Simulation summary

We ran optB86b-vdW on Zr2MoTe2 in I4/mmm and found that its ΔHf is -0.59 eV atom⁻¹.
We ran a fit to the RPA's screening (on r2SCAN's bands) on ZnGa2ZrN4 in P3m1 and found that its range-separation parameter μ is 1.42 Å⁻¹.
When MgNiO2 in R-3m (temperature: 300) is calculated with Boltzmann equation in PET-OMat, on a structure that the potential relaxed and DFT didn't (remark: without scattering by spins), the b-axis lattice thermal conductivity at room temperature (machine-learned interatomic potential, phonon BTE) is 22.28 W/m-K and the κph ∥ c (300 K, BTE, ML potential) is 18.95 W/m-K.
When HfRuIr2Ga2 in P-3m1 is calculated with r2SCAN+rVV10, the cell volume per atom is 14.7 Å³ per atom.
When SiO2 in P2_1 is calculated with r2SCAN, the magnetic moment per atom is 0.33 μB/atom.
When LiSc2O3 in P-3m1 is calculated with r2SCAN, the rigidity modulus is 77 GPa and the Young's modulus is 193 GPa.
We ran r2SCAN on SnWMo2O8 in P-1 and found that its rigidity modulus is 109 GPa and its Young's modulus is 283 GPa.
When CsKAs in R-3m is calculated with r2SCAN, the cell volume per atom is 38.3 Å³ per atom.
We ran r2SCAN on CaRhIr in Imma and found that its volumetric mass density is 10.49 g/cc, its decomposition energy (negative if stable) is 4 meV atom⁻¹, its atomization energy per atom is 5.37 eV atom⁻¹ and its N(EF) is 0.83 per eV per atom.
We ran r2SCAN on Mn2CoPd in Fm-3m and found that its volumetric mass density is 8.49 g/cc, its decomposition energy (negative if stable) is 121 meV atom⁻¹, its atomization energy per atom is 4.07 eV atom⁻¹ and its N(EF) is 0.38 per eV per atom.
We ran Boltzmann equation in r2SCAN on MgCo2O4 in Pnma and found that its relative coherence contribution to the lattice thermal conductivity at room temperature (BTE, r2SCAN) is 4.58 %, its ratio of largest to smallest principal lattice thermal conductivity at room temperature from the phonon Boltzmann equation at the r²SCAN level is 3.89, its worst-direction phonon thermal conductivity kph at room temperature (Boltzmann transport, r2SCAN) is 6.70 W/m-K, its mean phonon Γ/ω at room temperature (r2SCAN BTE) is 1.17 % and its directionally averaged lattice thermal conductivity κL at room temperature from the r2SCAN phonon BTE is 14.10 W/m-K.
When BiScTe3 in R3m is calculated with HSE06, the calculated minimum vertical gap between the valence and conduction bands is 1.45 eV.
We ran r2SCAN on Sr7Ca4W2Re2O24 in I4_1/a and found that its magnetic moment per atom is 0.00 μB/atom.
When LaZn2NbN4 in P3121 is calculated with an independent-particle absorption spectrum (r2SCAN, shifted to HSE06's gap), the calculated absorption onset offset E_onset − Eg is 0.44 eV, the Δn(589 nm) is 0.009 and the refractive index at 589 nm is 2.76.
When Ni3PdSi4 in P2_1/m is calculated with r2SCAN, the bulk modulus K is 176 GPa.
We ran Boltzmann equation in PET-MAD, on a structure that the potential relaxed and DFT didn't on CdAsP in P4_12_12 (temperature: 300) and found that its mean phonon thermal conductivity κph at room temperature from the Peierls-Boltzmann equation with a learned interatomic potential is 4.43 W/m-K, its lattice thermal conductivity along the most conductive direction at room temperature from the Boltzmann transport equation with a machine-learned potential is 4.69 W/m-K, its lattice thermal conductivity along the least conductive direction at room temperature (BTE, machine-learned potential) is 3.92 W/m-K, its ratio of maximum to minimum directional lattice thermal conductivity at room temperature from the Boltzmann transport equation with a machine learning interatomic potential is 1.20, its average lattice thermal conductivity without isotope scattering at room temperature from the Boltzmann transport equation with a machine-learned interatomic potential is 4.48 W/m-K and its mean frequency-normalised phonon linewidth at room temperature from MLIP-based Boltzmann transport is 1.37 %.
When MgSi8C8 in R-3m is calculated with TASK, the calculated Eg^dir − Eg (TASK) is 2.01 eV.
We ran r2SCAN+rVV10 on K2PdH6 in Fm-3m and found that its cell volume per atom is 14.5 Å³ per atom.
When Hf2Al3C4 in P63/mmc is calculated with r2SCAN, the transparency bandwidth above the lowest plasmon energy is 0.22 eV, the hyperbolic bandwidth is 1.08 eV, the chroma is 2, the CIELAB L* is 65, the a* (redness/greenness) is 1 and the b* is -2.
We ran r2SCAN+rVV10 on MgCdZnAs2 in P3m1 and found that its bulk modulus K is 64 GPa.
We ran r2SCAN, without spin-orbit coupling, over all directions on Sr2OBr2 in Ibam and found that its average electron effective mass is 0.37 m_0.
We ran r2SCAN on TiFeRuSi in F-43m and found that its bulk modulus K is 254 GPa.
When CuAuGaAlTe4 in I-4 is calculated with HSE06, the calculated minimum vertical gap between the valence and conduction bands is 0.72 eV.
When stannite-type Cu2ZnGeTe4 is calculated with r2SCAN+rVV10, the ΔHf is -0.20 eV atom⁻¹.
We ran r2SCAN+rVV10 on Sr3Bi2Br2 in P4/nmm and found that its volumetric mass density is 5.74 g/cc, its decomposition energy (negative if stable) is 148 meV atom⁻¹, its atomization energy per atom is 3.46 eV atom⁻¹ and its N(EF) is 0.26 per eV per atom.
We ran perturbation theory (r2SCAN) on InGa12AlN14 in Pmc2_1 and found that its high-frequency dielectric constant used as input to AMSET is 5.5.
We ran HSE06 on Al6WO12 in P1 and found that its magnetic moment per atom is 0.00 μB/atom.
When Hf2Zr2CN3 in R-3m is calculated with r2SCAN, the magnetic moment per atom is 0.00 μB/atom.
We ran Boltzmann equation in PET-MAD, on a structure that the potential relaxed and DFT didn't on Li3Al4AsS6 in R3 (temperature: 300) and found that its mean phonon thermal conductivity κph at room temperature from the Peierls-Boltzmann equation with a learned interatomic potential is 20.20 W/m-K, its lattice thermal conductivity along the most conductive direction at room temperature from the Boltzmann transport equation with a machine-learned potential is 20.68 W/m-K, its lattice thermal conductivity along the least conductive direction at room temperature (BTE, machine-learned potential) is 19.25 W/m-K, its ratio of maximum to minimum directional lattice thermal conductivity at room temperature from the Boltzmann transport equation with a machine learning interatomic potential is 1.07, its average lattice thermal conductivity without isotope scattering at room temperature from the Boltzmann transport equation with a machine-learned interatomic potential is 20.39 W/m-K and its mean frequency-normalised phonon linewidth at room temperature from MLIP-based Boltzmann transport is 0.71 %.
We ran r2SCAN on Ru2ZnB in P-6m2 and found that its bulk modulus K is 233 GPa.
We ran Boltzmann equation in r2SCAN, with Al's mass set to 58.9 on calcite-type AlBO3 in R-3c (temperature: 300, grain: 20, mass of: Al, mass: 58.9) and found that its orientation-averaged phonon thermal conductivity at room temperature from the Boltzmann transport equation using r²SCAN and a modified mass for one element is 27.12 W/m-K, its r2SCAN Boltzmann-transport lattice thermal conductivity κl along the best-conducting direction at room temperature after mass substitution on one element is 27.50 W/m-K, its r2SCAN BTE phonon thermal conductivity κph in the direction of poorest heat conduction at room temperature, with one element assigned a different mass is 26.35 W/m-K, its ratio of maximum to minimum directional lattice thermal conductivity at room temperature from the Boltzmann transport equation with r2SCAN and an altered atomic mass for one element is 1.04, its κ_lat (avg., isotopically pure, 300 K, r2SCAN-BTE, mass of one element modified) is 27.39 W/m-K and its mean fractional linewidth ⟨Γ/ω⟩ at room temperature from the phonon BTE (r2SCAN, one element assigned a different mass) is 0.82 %.
When TlSb2O6 in P-31m (element: Tl) is calculated with r2SCAN, with a core hole, the average Tl 4f7/2 core-electron binding energy (CEBE) in the core-hole approach is 116.01 eV and the maximum Tl 4f7/2 BE difference between sites is 0.00 eV.